Simulation summary

## AgZn3InS5 (P1)
r2SCAN with HSE06 band edges results
p type limit above valence band: 0.73 eV
n type limit below conduction band: 0.62 eV

## ferroelectric LN (R3c), N-for-O substitution (NO)
r2SCAN with HSE06 band edges results
emission width at 300 K (electron capture at charge 0): 0.67 eV

## SrMg2Au (Cmcm), neutral Au vacancy, Au-rich
DFT-r2SCAN results
formation energy: 2.3 eV

## CdGaON (Pca21), Li on Cd's site, in equilibrium with the phases into which the crystal would decompose
r2SCAN with HSE06 band edges results
formation energy with Fermi level at valence band top (charge 0): 2.50 eV
formation energy with Fermi level at valence band top (charge -1): 3.33 eV

## AlSiO3(OH) (P2_1/c), (001) facet, top layer O, then SiH, from the bulk band edges
DFT-r2SCAN results
ionization potential: 7.1 eV

## Y3Ni4B4C3 (I4/mmm), neutral Y vacancy, site 2a at 0 0 0, Y-rich
DFT-r2SCAN results
formation energy: 4.6 eV

## CaGe(PO4)2 (101) surface (C2/m), top layer 2 O, then 2 O and P, from the bulk band edges
DFT-HSE06 results
ionization potential: 8.8 eV

## AgTeO3 (P2_1/m), O vacancy (VO), 4f position, fractional coordinates 0.26, 0.06, 0.72
r2SCAN with HSE06 band edges results
zero phonon line (electron capture at charge -1): 1.43 eV
relaxation energy (electron capture at charge -1): 1.06 eV
mean phonon energy (electron capture at charge -1): 46 meV
classical barrier to nonradiative capture (electron capture at charge -1): 0.03 eV

## Cu2InGaTe4 (I-4), (110) surface, ending in CuInTe2 over Te, from the bulk band edges
r2SCAN+rVV10 results
electron affinity: 4.1 eV

## diamond cubic silicon (Fd-3m), Cr–In complex (Cr_{i}–In_{Si})
DFT-HSE06 results
net spin moment (charge +1): 4 μB
net spin moment (charge 0): 5 μB

## ordered In0.5Al0.5P (P-4m2), H interstitial (H_{i}), optimal growth conditions for forming the defect
r2SCAN with HSE06 band edges results
formation energy with Fermi level in mid gap: 1.96 eV

## YRu2RhB2 (110) surface (Cmmm), top layer YRu, then B
DFT-r2SCAN results
work function: 4.0 eV

## half-Heusler ScAuSn, Au-on-Sc antisite defect (AuSc)
r2SCAN with HSE06 band edges results
transition level above valence band (0/-1): 0.03 eV
transition level below conduction band (0/-1): 0.28 eV
transition level above valence band (-1/-2): 0.11 eV
transition level below conduction band (-1/-2): 0.20 eV

## γ-Ge3N4 (Fd-3m), N on Ge's site, site 8a at 0.12 0.12 0.12, in equilibrium with the phases into which the crystal would decompose
r2SCAN with HSE06 band edges results
remark: further charges may be stable
formation energy with Fermi level in mid gap: 7.11 eV

## chondrodite (Mg5Si2O8F2), (10-2) facet, top layer Mg, then F and O
DFT-r2SCAN results
filled surface states above valence top: 0.26 eV
empty surface states below conduction bottom: 1.28 eV
tensile surface stress averaged over directions: -1.8 N/m

## Sr2GdRuO6 (001) surface (P2_1/c), top layer 2 O, then GdRu, from the bulk band edges
DFT-r2SCAN results
electron affinity: 3.7 eV